First-principles data

According to r2SCAN meta-GGA, Hf<sub>7</sub>NbO<sub>32</sub>Zn<sub>16</sub> (C2/m, #12) has a bulk modulus K of 106 GPa.
According to r2SCAN meta-GGA, MoTa<sub>3</sub>W<sub>6</sub> (P2<sub>1</sub>/m, #11) has a magnetic moment per atom of 0.00 μB/atom.
According to r2SCAN meta-GGA, Ba<sub>3</sub>Nb<sub>2</sub>O<sub>8</sub> (10-11) (R-3, #148) has a surface formation energy of 0.61 J/m2.
According to r2SCAN meta-GGA, Br<sub>32</sub>Cd<sub>7</sub>In<sub>16</sub>Zn (10-1) (C2/m, #12) has a surface formation energy of 0.10 J/m2.